r2SCAN run on Zr3Rh3Zn2 (P63/mcm) finished: width of the hyperbolic region = 0.00 eV, interband ε2 averaged over 800–2500 nm = 56